Relaxed structures from a DFT study of atomic H adsorbed on Al-terminated γ-TiAl(110) precovered with 7.3 I per nm²

They can include metastable forms and reference structures, such as a clean host or a free molecule. Learned potentials proposed many of the starting structures, and made any amorphous part.

A slab (Al48HI10Ti36), relaxed in rev-vdW-DF2 with the first 48 atoms held:
95
Lattice="12.1905 0 0 -4.0635 11.2331 0 0 0 25" pbc="T T F"
Al 0 1.404 6
Al 4.064 1.404 6
Al 8.127 1.404 6
Al 0 4.212 6
Al 4.064 4.212 6
Al 8.127 4.212 6
Al 0 7.021 6
Al 4.064 7.021 6
Al 8.127 7.021 6
Al 0 9.829 6
Al 4.064 9.829 6
Al 8.127 9.829 6
Ti 2.032 0 7.404
Ti 6.095 0 7.404
Ti 10.159 0 7.404
Ti 2.032 2.808 7.404
Ti 6.095 2.808 7.404
Ti 10.159 2.808 7.404
Ti -2.032 5.617 7.404
Ti 2.032 5.617 7.404
Ti 6.095 5.617 7.404
Ti -2.032 8.425 7.404
Ti 2.032 8.425 7.404
Ti 6.095 8.425 7.404
Al 0 1.404 8.808
Al 4.064 1.404 8.808
Al 8.127 1.404 8.808
Al 0 4.212 8.808
Al 4.064 4.212 8.808
Al 8.127 4.212 8.808
Al 0 7.021 8.808
Al 4.064 7.021 8.808
Al 8.127 7.021 8.808
Al 0 9.829 8.808
Al 4.064 9.829 8.808
Al 8.127 9.829 8.808
Ti 2.032 0 10.212
Ti 6.095 0 10.212
Ti 10.159 0 10.212
Ti 2.032 2.808 10.212
Ti 6.095 2.808 10.212
Ti 10.159 2.808 10.212
Ti -2.032 5.617 10.212
Ti 2.032 5.617 10.212
Ti 6.095 5.617 10.212
Ti -2.032 8.425 10.212
Ti 2.032 8.425 10.212
Ti 6.095 8.425 10.212
Al -0.011 1.399 11.565
Al 8.124 1.355 11.645
Al -0.02 4.227 11.561
Al 8.123 4.221 11.615
Al 8.132 6.987 11.62
Al -0.004 7.058 11.617
Al 8.139 9.818 11.584
Al -0.03 9.883 11.623
Al 4.067 1.44 11.729
Al 4.092 4.245 11.69
Al 4.066 9.773 11.658
Al 4.072 7.001 11.762
Ti 10.2 2.793 12.889
Ti -2.026 5.607 12.92
Ti 1.976 0.038 12.998
Ti 1.839 2.853 13.01
Ti 1.89 5.612 13.023
Ti 6.26 8.384 13.036
Ti -2.019 8.453 12.993
Ti 6.126 11.168 12.965
Ti 6.245 2.804 13.056
Ti 1.909 8.51 13.066
Ti 2.027 11.152 13.069
Ti 6.192 5.573 13.316
Al 3.843 4.013 14.301
H 1.466 9.846 14.343
Al -0.093 1.435 14.416
Al -0.163 4.197 14.444
Al 8.386 4.163 14.416
Al 4.306 9.803 14.43
Al 8.201 9.815 14.41
Al 8.386 6.999 14.48
Al 8.783 1.377 14.717
Al -0.465 9.897 14.706
Al -0.575 7.026 14.751
Al 2.832 1.491 15.124
I 5.889 1.381 15.429
I 2.163 7.026 15.361
Al 6.008 7.867 15.58
I 5.247 5.206 16.271
I 12.013 0.03 16.77
I -0.629 5.358 16.972
I 8.865 2.685 17.06
I 4.408 9.343 17.234
I 8.11 7.345 17.267
I -0.143 9.593 17.276
I 2.804 2.363 17.56

A slab (Al48HI10Ti36), relaxed in rev-vdW-DF2 with the first 48 atoms held:
95
Lattice="12.1905 0 0 -4.0635 11.2331 0 0 0 25" pbc="T T F"
Al 0 1.404 6
Al 4.064 1.404 6
Al 8.127 1.404 6
Al 0 4.212 6
Al 4.064 4.212 6
Al 8.127 4.212 6
Al 0 7.021 6
Al 4.064 7.021 6
Al 8.127 7.021 6
Al 0 9.829 6
Al 4.064 9.829 6
Al 8.127 9.829 6
Ti 2.032 0 7.404
Ti 6.095 0 7.404
Ti 10.159 0 7.404
Ti 2.032 2.808 7.404
Ti 6.095 2.808 7.404
Ti 10.159 2.808 7.404
Ti -2.032 5.617 7.404
Ti 2.032 5.617 7.404
Ti 6.095 5.617 7.404
Ti -2.032 8.425 7.404
Ti 2.032 8.425 7.404
Ti 6.095 8.425 7.404
Al 0 1.404 8.808
Al 4.064 1.404 8.808
Al 8.127 1.404 8.808
Al 0 4.212 8.808
Al 4.064 4.212 8.808
Al 8.127 4.212 8.808
Al 0 7.021 8.808
Al 4.064 7.021 8.808
Al 8.127 7.021 8.808
Al 0 9.829 8.808
Al 4.064 9.829 8.808
Al 8.127 9.829 8.808
Ti 2.032 0 10.212
Ti 6.095 0 10.212
Ti 10.159 0 10.212
Ti 2.032 2.808 10.212
Ti 6.095 2.808 10.212
Ti 10.159 2.808 10.212
Ti -2.032 5.617 10.212
Ti 2.032 5.617 10.212
Ti 6.095 5.617 10.212
Ti -2.032 8.425 10.212
Ti 2.032 8.425 10.212
Ti 6.095 8.425 10.212
Al 4.041 1.397 11.611
Al 0.023 1.45 11.616
Al 8.161 4.138 11.643
Al 4.044 4.261 11.593
Al -0.017 7.025 11.598
Al 8.145 6.997 11.62
Al -0.026 9.809 11.61
Al 4.082 9.841 11.649
Al 8.144 9.8 11.591
Al 8.154 1.401 11.73
Al -0.009 4.218 11.657
Al 4.069 7.06 11.705
Ti 10.328 0.024 12.968
Ti 5.971 2.797 12.97
Ti 2.037 2.9 12.961
Ti 6.082 5.547 12.961
Ti -2.023 11.214 12.976
Ti 1.944 11.185 12.975
Ti -2.005 5.55 13.095
Ti 2.016 5.685 13.059
Ti -2.073 8.4 13.086
Ti 1.992 8.509 13.089
Ti 6.115 8.465 13.102
Ti 10.257 2.773 13.316
Al -0.013 7.042 14.221
Al 7.94 4.198 14.3
Al 7.95 6.976 14.29
Al 8.159 9.867 14.342
Al 0.261 1.418 14.434
Al 4.046 4.265 14.425
Al 4.127 9.978 14.367
Al -0.113 9.876 14.543
Al 0.215 4.231 14.65
Al 3.555 1.452 14.675
H 5.177 8.474 14.726
Al 5.33 6.684 15.192
I 6.268 1.362 15.275
Al 10.091 0.472 15.514
I 2.547 7.18 15.575
I -2.176 6.969 15.96
I 9.221 3.061 16.372
I 3.652 3.098 16.947
I 0.063 0.474 17.157
I -0.039 10.002 17.18
I 4.391 10.292 17.161
I 0.282 4.62 17.296
I 6.221 6.579 17.594

A slab (Al48HI10Ti36), relaxed in rev-vdW-DF2 with the first 48 atoms held:
95
Lattice="12.1905 0 0 -4.0635 11.2331 0 0 0 25" pbc="T T F"
Al 0 1.404 6
Al 4.064 1.404 6
Al 8.127 1.404 6
Al 0 4.212 6
Al 4.064 4.212 6
Al 8.127 4.212 6
Al 0 7.021 6
Al 4.064 7.021 6
Al 8.127 7.021 6
Al 0 9.829 6
Al 4.064 9.829 6
Al 8.127 9.829 6
Ti 2.032 0 7.404
Ti 6.095 0 7.404
Ti 10.159 0 7.404
Ti 2.032 2.808 7.404
Ti 6.095 2.808 7.404
Ti 10.159 2.808 7.404
Ti -2.032 5.617 7.404
Ti 2.032 5.617 7.404
Ti 6.095 5.617 7.404
Ti -2.032 8.425 7.404
Ti 2.032 8.425 7.404
Ti 6.095 8.425 7.404
Al 0 1.404 8.808
Al 4.064 1.404 8.808
Al 8.127 1.404 8.808
Al 0 4.212 8.808
Al 4.064 4.212 8.808
Al 8.127 4.212 8.808
Al 0 7.021 8.808
Al 4.064 7.021 8.808
Al 8.127 7.021 8.808
Al 0 9.829 8.808
Al 4.064 9.829 8.808
Al 8.127 9.829 8.808
Ti 2.032 0 10.212
Ti 6.095 0 10.212
Ti 10.159 0 10.212
Ti 2.032 2.808 10.212
Ti 6.095 2.808 10.212
Ti 10.159 2.808 10.212
Ti -2.032 5.617 10.212
Ti 2.032 5.617 10.212
Ti 6.095 5.617 10.212
Ti -2.032 8.425 10.212
Ti 2.032 8.425 10.212
Ti 6.095 8.425 10.212
Al -0.012 1.419 11.626
Al 8.122 1.362 11.592
Al -0.053 4.221 11.594
Al 8.152 4.237 11.578
Al 8.161 7.029 11.581
Al 4.061 9.763 11.619
Al 8.139 9.861 11.583
Al 4.074 1.424 11.721
Al 4.061 4.213 11.749
Al -0.026 7.04 11.663
Al 4.063 6.973 11.7
Al 0.015 9.866 11.652
Ti 6.237 8.391 12.937
Ti 6.066 11.178 12.91
Ti 10.144 2.818 12.956
Ti 1.872 2.881 13.048
Ti 6.237 2.867 12.974
Ti 1.87 5.529 13.017
Ti 10.124 5.65 13.033
Ti 2.027 8.357 13.032
Ti -2.127 8.517 13.01
Ti 1.968 0.069 13.093
Ti 6.231 5.659 13.079
Ti 2.15 11.109 13.172
H 1.432 4.21 14.325
Al -0.137 9.738 14.329
Al 8.238 1.359 14.399
Al 8.234 4.221 14.441
Al 4.26 9.726 14.387
Al 8.029 9.861 14.421
Al 4.582 1.613 14.481
Al 8.269 7.073 14.493
Al -0.491 4.226 14.717
Al 11.364 1.377 14.802
Al 5.161 4.238 15.039
Al -0.882 7.078 14.996
Al 5.626 6.998 15.336
I 1.982 6.906 15.379
I 2.154 1.539 15.532
I 1.346 10.958 16.306
I 8.178 2.59 16.826
I 4.484 8.821 17.028
I 7.521 11.105 17.03
I 7.656 6.681 17.172
I -0.148 4.048 17.291
I -1.03 8.01 17.431
I 4.252 4.215 17.45

A slab (Al48HI10Ti36), relaxed in rev-vdW-DF2 with the first 48 atoms held:
95
Lattice="12.1905 0 0 -4.0635 11.2331 0 0 0 25" pbc="T T F"
Al 0 1.404 6
Al 4.064 1.404 6
Al 8.127 1.404 6
Al 0 4.212 6
Al 4.064 4.212 6
Al 8.127 4.212 6
Al 0 7.021 6
Al 4.064 7.021 6
Al 8.127 7.021 6
Al 0 9.829 6
Al 4.064 9.829 6
Al 8.127 9.829 6
Ti 2.032 0 7.404
Ti 6.095 0 7.404
Ti 10.159 0 7.404
Ti 2.032 2.808 7.404
Ti 6.095 2.808 7.404
Ti 10.159 2.808 7.404
Ti -2.032 5.617 7.404
Ti 2.032 5.617 7.404
Ti 6.095 5.617 7.404
Ti -2.032 8.425 7.404
Ti 2.032 8.425 7.404
Ti 6.095 8.425 7.404
Al 0 1.404 8.808
Al 4.064 1.404 8.808
Al 8.127 1.404 8.808
Al 0 4.212 8.808
Al 4.064 4.212 8.808
Al 8.127 4.212 8.808
Al 0 7.021 8.808
Al 4.064 7.021 8.808
Al 8.127 7.021 8.808
Al 0 9.829 8.808
Al 4.064 9.829 8.808
Al 8.127 9.829 8.808
Ti 2.032 0 10.212
Ti 6.095 0 10.212
Ti 10.159 0 10.212
Ti 2.032 2.808 10.212
Ti 6.095 2.808 10.212
Ti 10.159 2.808 10.212
Ti -2.032 5.617 10.212
Ti 2.032 5.617 10.212
Ti 6.095 5.617 10.212
Ti -2.032 8.425 10.212
Ti 2.032 8.425 10.212
Ti 6.095 8.425 10.212
Al -0.016 1.429 11.598
Al 8.148 1.379 11.59
Al -0.044 4.227 11.577
Al 8.143 4.215 11.597
Al 8.153 7.031 11.596
Al -0.02 7.056 11.641
Al 4.079 9.748 11.617
Al 8.125 9.841 11.577
Al -0.005 9.892 11.639
Al 4.067 6.975 11.727
Al 4.072 1.434 11.751
Al 4.076 4.21 11.769
Ti 6.088 11.168 12.913
Ti 10.189 2.81 12.957
Ti 1.877 2.899 13.036
Ti -2.04 5.64 12.984
Ti 1.865 5.564 13.004
Ti 1.992 8.429 13.037
Ti 6.229 8.369 12.984
Ti -2.086 8.582 12.966
Ti 2.185 11.18 13.024
Ti 1.895 0.109 13.052
Ti 6.233 2.786 13.053
Ti 6.25 5.622 13.131
H 1.459 4.241 14.306
Al 8.276 1.338 14.419
Al 4.175 9.814 14.401
Al 8.057 9.865 14.418
Al 0.032 10.003 14.364
Al 8.279 4.232 14.452
Al 8.346 7.083 14.465
Al 11.606 1.376 14.702
Al -0.434 4.224 14.688
Al -0.589 7.046 14.678
Al 5.193 4.101 15.073
Al 5.401 1.249 15.187
I 2.35 1.595 15.425
I 2.077 6.942 15.361
Al 5.79 6.825 15.521
I 8.478 2.802 16.785
I -0.826 8.809 16.764
I 4.596 8.837 16.957
I 7.578 11.221 17.009
I 7.969 6.84 17.213
I -0.072 4.374 17.269
I 4.419 4.658 17.482
I 5.416 0.648 17.69

A slab (Al48I10Ti36), relaxed in rev-vdW-DF2 with the first 48 atoms held:
94
Lattice="12.1905 0 0 -4.0635 11.2331 0 0 0 25" pbc="T T F"
Al 0 1.404 6
Al 4.064 1.404 6
Al 8.127 1.404 6
Al 0 4.212 6
Al 4.064 4.212 6
Al 8.127 4.212 6
Al 0 7.021 6
Al 4.064 7.021 6
Al 8.127 7.021 6
Al 0 9.829 6
Al 4.064 9.829 6
Al 8.127 9.829 6
Ti 2.032 0 7.404
Ti 6.095 0 7.404
Ti 10.159 0 7.404
Ti 2.032 2.808 7.404
Ti 6.095 2.808 7.404
Ti 10.159 2.808 7.404
Ti -2.032 5.617 7.404
Ti 2.032 5.617 7.404
Ti 6.095 5.617 7.404
Ti -2.032 8.425 7.404
Ti 2.032 8.425 7.404
Ti 6.095 8.425 7.404
Al 0 1.404 8.808
Al 4.064 1.404 8.808
Al 8.127 1.404 8.808
Al 0 4.212 8.808
Al 4.064 4.212 8.808
Al 8.127 4.212 8.808
Al 0 7.021 8.808
Al 4.064 7.021 8.808
Al 8.127 7.021 8.808
Al 0 9.829 8.808
Al 4.064 9.829 8.808
Al 8.127 9.829 8.808
Ti 2.032 0 10.212
Ti 6.095 0 10.212
Ti 10.159 0 10.212
Ti 2.032 2.808 10.212
Ti 6.095 2.808 10.212
Ti 10.159 2.808 10.212
Ti -2.032 5.617 10.212
Ti 2.032 5.617 10.212
Ti 6.095 5.617 10.212
Ti -2.032 8.425 10.212
Ti 2.032 8.425 10.212
Ti 6.095 8.425 10.212
Al -0.011 1.443 11.633
Al 8.123 1.379 11.602
Al -0.033 4.226 11.643
Al 8.121 4.217 11.608
Al 8.141 7.035 11.602
Al 4.061 9.755 11.622
Al -0.004 9.865 11.639
Al 8.13 9.868 11.591
Al 4.082 1.421 11.699
Al 4.107 4.214 11.691
Al -0.031 7.022 11.658
Al 4.082 6.994 11.687
Ti 2.006 5.572 12.924
Ti 6.063 11.193 12.923
Ti 10.139 2.812 12.999
Ti 2.013 2.891 12.958
Ti 10.091 5.629 13.034
Ti 1.973 8.36 13.05
Ti 6.216 8.394 12.975
Ti -2.093 8.57 12.959
Ti 2.116 11.156 13.029
Ti 1.972 0.145 13.08
Ti 6.171 2.786 13.064
Ti 6.205 5.633 13.134
Al 8.202 1.334 14.418
Al 4.142 9.815 14.392
Al 0.012 9.913 14.405
Al 8.059 9.892 14.401
Al 8.184 4.221 14.457
Al 8.304 7.111 14.467
Al 11.45 1.386 14.82
Al -0.699 7.038 14.756
Al -1.032 4.226 15.042
Al 5.203 4.124 15.119
Al 5.276 1.247 15.165
I 2.192 1.841 15.446
I 2.005 6.657 15.372
Al 5.735 6.875 15.497
I 8.351 2.778 16.833
I -0.758 8.72 16.875
I 4.45 8.826 16.936
I 7.572 11.16 17.057
I 7.904 6.892 17.21
I -0.255 4.366 17.5
I 4.451 4.649 17.546
I 5.256 0.677 17.675
